Simulation summary

According to rSCAN, V_{Ge}^× in a sheet of GeH (36-atom simulation cell) has an electron affinity χ of 4.7 eV.
At the PBE level, a two-dimensional structure of AgInI4 (space group P2/m) (N = 3 layers) shows an electron affinity χ of 5.0 eV.
According to PET-MAD-S 1.6+D3(BJ) (machine-learned potential), a two-dimensional structure of InGaSSe (space group R3m) (N = 3 layers) has a cleaving energy of 0.3 J m⁻².
At the PBEsol level, costibite CoSbS (space group Pmn21) shows a density of states within about 0.4 eV of the Fermi energy of 0.258 states/eV per atom.
At the PBEsol level, a two-dimensional structure of W2Mo2SeS3Te4 (remark: doubtful: it includes the strain energy of another functional's geometry) shows a heat of formation of -0.5 eV atom⁻¹.
According to PBE, the Hf6C5 (1 1 0) surface (space group C2/m) (4.7 Å thin film) has a mean nearest-neighbour distance of 2.158 angstrom, a z_max − z_min of the slab's atomic positions of 3.646 angstrom and a shortest interatomic distance of 2.114 angstrom.
At the HSE06 level, cubic CdTe shows a calculated minimum direct band gap of 1.412 eV. In the lab, CdTe (F-43m) shows a band gap of 1.44 eV (β, 300 K).
At the r2SCAN level, the ordered Mg0.5Zn0.5O (11-20) surface (space group R3m) (4.8 Å thin film) shows an ionization potential of 5.6 eV.